At the r2SCAN level, CaAg3Zn2 (Cmcm) shows an Ag 4d electron count per atom (filled states) of 9.9, an EF-referenced center of mass of the occupied Ag 4d partial DOS of -5.15 eV, a Zn 3d electron count per atom (filled states) of 10 and an EF-referenced center of mass of the occupied Zn 3d partial DOS of -7.59 eV. At the r2SCAN level, MgAg6Ga5 (C2/m) shows an Ag 4d electron count per atom (filled states) of 9.8, an EF-referenced center of mass of the occupied Ag 4d partial DOS of -5.36 eV, a Ga 4s electron count per atom (filled states) of 1.3, an EF-referenced center of mass of the occupied Ga 4s partial DOS of -6.12 eV, a Ga 4p electron count per atom (filled states) of 2.4 and an EF-referenced center of mass of the occupied Ga 4p partial DOS of -3.81 eV. According to r2SCAN, K2PbNb2O7 (I4/mmm) has a K 3p electron count per atom (filled states) of 6.0, a mean energy of the filled potassium 3p states measured from the valence band edge of -12.11 eV, a Pb 6s electron count per atom (filled states) of 1.9, a mean energy of the filled lead 6s states measured from the valence band edge of -5.49 eV, a Pb 6p electron count per atom (filled states) of 0.8 and a mean energy of the filled lead 6p states measured from the valence band edge of -3.21 eV. According to r2SCAN, Pd3Ge2 (Cmcm) has a Pd 4d electron count per atom (filled states) of 9.3, an EF-referenced center of mass of the occupied Pd 4d partial DOS of -3.57 eV, a Ge 4s electron count per atom (filled states) of 1.5, an EF-referenced center of mass of the occupied Ge 4s partial DOS of -9.09 eV, a Ge 4p electron count per atom (filled states) of 2.6 and an EF-referenced center of mass of the occupied Ge 4p partial DOS of -3.95 eV. According to r2SCAN, BaRhIrCu (R3m) has a Cu 3d electron count per atom (filled states) of 9.7 and an EF-referenced center of mass of the occupied Cu 3d partial DOS of -2.90 eV. According to r2SCAN+rVV10, Pu3TeCl7 (P3m1) has a Pu 6d electron count per atom (filled states) of 1.8, a Pu 5f electron count per atom (filled states) of 5.3, a mean energy of the filled plutonium 5f states measured from the valence band edge of -0.59 eV, a Te 5s electron count per atom (filled states) of 1.6, a mean energy of the filled tellurium 5s states measured from the valence band edge of -9.73 eV and a Te 5p electron count per atom (filled states) of 4.3. According to r2SCAN, Li5Hg3 (Cmmm) has a Hg 5d electron count per atom (filled states) of 10 and an EF-referenced center of mass of the occupied Hg 5d partial DOS of -7.59 eV. At the r2SCAN+rVV10 level, C6H5AgN2O2S (P2_12_12_1) shows an Ag 4d electron count per atom (filled states) of 9.9, a mean energy of the filled silver 4d states measured from the valence band edge of -1.75 eV, a C 2p electron count per atom (filled states) of 2.4, a mean energy of the filled carbon 2p states measured from the valence band edge of -6.02 eV, an O 2p electron count per atom (filled states) of 4.7 and a mean energy of the filled oxygen 2p states measured from the valence band edge of -3.65 eV.